First-principles data

With PBEsol, we obtain for a two-dimensional structure of ReWO$_6$ (+0.5% biaxial strain in its plane) a thickness d from the bottommost to the topmost atom of 6.219 angstrom and a maximum first-shell bond length around oxygen of 1.965 angstrom.

Calculations on a sheet of C (-2% uniaxial strain in its plane, at right angles to a shortest lattice vector) with PBEsol yield a thickness d from the bottommost to the topmost atom of 0.000 angstrom.

Calculations on a two-dimensional structure of Si$_3$H (-1% biaxial strain in its plane) with LDA yield a thickness d from the bottommost to the topmost atom of 10.07 angstrom, a shortest H–neighbor distance in the first coordination shell of 1.507 angstrom and a maximum first-shell bond length around hydrogen of 1.507 angstrom.

Calculations on a two-dimensional structure of Y$_2$MgH$_8$ with PBEsol yield a thickness d from the bottommost to the topmost atom of 7.577 angstrom, an a of 6.009 angstrom and a mean distance between the yttrium site and the 4 closest atoms of 2.017 angstrom.

Calculations on a two-dimensional structure of SbVSe$_4$ (on the lattice of SbNbSe4) with PBE yield a thickness d from the bottommost to the topmost atom of 3.018 angstrom.

Calculations on a two-dimensional structure of GaS (+1.5% uniaxial strain in its plane, at right angles to a shortest lattice vector, other dimensions held) with PBEsol yield a thickness d from the bottommost to the topmost atom of 4.590 angstrom and a maximum first-shell bond length around gallium of 2.435 angstrom.

Calculations on a two-dimensional structure of ZnH$_2$O$_2$ with PBEsol yield a thickness d from the bottommost to the topmost atom of 3.982 angstrom, an a of 3.178 angstrom and a mean distance between the zinc site and the 6 closest atoms of 2.100 angstrom.

With PBE+D3(BJ), we obtain for a 2D sheet of In$_6$SSe$_4$Te (remark: doubtful: a label or description may not fit the structure that was computed) a thickness d from the bottommost to the topmost atom of 12.44 angstrom.